{"formula": "orthorhombic Co₂Pt₃Cu₇", "sg": "Cmmm, #65", "xc": "HSE", "remark": "doubtful: it includes the strain energy of another functional's geometry", "energy of mixing from Co5Cu7 and Pt5Cu7 in the Cmmm structure [meV/atom]": -117.0}